First-principles data

We ran r2SCAN meta-GGA on the (10-1) face of double perovskite Sr2CaTeO6 (outermost layer O, subsurface O and O) and found that its displacement of surface oxygen atoms away from the middle of the slab is -0.32 Å.

We ran r²SCAN with HSE06 band edges on H in an interstitial position in Ba4Zr3O10 (No. 139) and found that its ε(+/−) − Ev is 3.27 eV and its Ec − ε(+/−) is 1.42 eV.